Simulation summary

With r2SCAN, we obtain for ZnSe:Cl (F-43m, N_Cl = 3.4×10²⁰ cm⁻³, 1.56% of Se sites) (periodic dopants in the neutral charge state, lattice vectors of the r2SCAN-relaxed undoped host, spin-orbit effects omitted) (remark: not checked against measurements) a Fermi energy EF above the conduction-band minimum (CBM) of 0.853 eV.